DFT results

With DFT (r2SCAN), we obtain for trigonal BaTaNbS₆ (P3) an ordinary refractive index of 3.089 and a nc of 2.447.